Calculations on BaCaLi₂Bi₄ (space group Imma) with vdW-DF2 (remark: doubtful: it includes the strain energy of another functional's geometry) yield an enthalpy of formation of -0.56 eV atom⁻¹.
Calculations on Ni₃AuSe (space group Pm3̄m) with hybrid DFT (HSE06) (remark: doubtful: it includes the strain energy of another functional's geometry) yield an enthalpy of formation of 0.25 eV atom⁻¹.
Calculations on Hf5Au3 (space group P4/mmm) with BEEF-vdW yield an enthalpy of formation of -0.38 eV atom⁻¹.
With WC, we obtain for SrYAuS₃ (space group P2₁/m) (remark: doubtful: it includes the strain energy of another functional's geometry) an enthalpy of formation of -1.63 eV atom⁻¹.